DFT results

| Crystal | Case | Functional | Remark | Bond distance R(Ta–H) [angstrom] | Shortest Ta–Ta bond length [angstrom] | Longest Ta–Ta bond length [angstrom] |
|---|---|---|---|---|---|---|
| Ta(110) (clean surface) | surface Ta atom (bonded to H and 10 Ta; level with the adsorbate-free surface's top heavy atom; one of 2 alike) beside the adsorbed product of the step SiHMe3 → SiMe3* + H*, adsorption density 0.81 nm⁻² | r2SCAN+rVV10 | the product may have lower forms | 1.98 | 2.77 | 3.29 |